hexagonal Ni2PAs (space group P-6m2), +1% equibiaxial strain in (0001)
functional: BLYP
average volume per atom: 14.7 Å^3/atom

monoclinic Re2VTa (space group P2/m)
functional: PET-MAD-S 1.6 (machine-learned potential)
average volume per atom: 15.1 Å^3/atom

tetragonal FeMnV2 (space group P4/mmm)
functional: vdW-DF-cx
average volume per atom: 11.5 Å^3/atom

tetragonal HgSnS2 (space group P4mm)
functional: vdW-DF-cx
average volume per atom: 24.1 Å^3/atom

orthorhombic B2NP (space group Pmm2), pressure: 1 GPa
functional: rev-vdW-DF2
average volume per atom: 12.1 Å^3/atom

rhombohedral Al7P3As2Sb2 (space group R3m), -3% equibiaxial strain in (0001)
functional: SevenNet-0 (machine-learned potential)
average volume per atom: 23.0 Å^3/atom

MgZnO2 (space group Cm)
functional: SevenNet-0 (machine-learned potential)
average volume per atom: 12.3 Å^3/atom

monoclinic GeSiO4 (space group P21), +0.75% equibiaxial strain in (001)
functional: DFT (PBE)
average volume per atom: 15.7 Å^3/atom

SrCaFeNbO6 (space group F-43m)
functional: DFT (PBE)
remark: not the ground state
average volume per atom: 12.6 Å^3/atom

AgMnO2 (space group P63/mmc)
functional: PET-OMat-S (machine-learned potential)
average volume per atom: 13.0 Å^3/atom

Ga2PAs (space group P3m1)
functional: DFT (PBEsol)
average volume per atom: 21.3 Å^3/atom

trigonal Nb2TiS4Se2 (space group P-3m1)
functional: PBE+D3(BJ)
average volume per atom: 19.0 Å^3/atom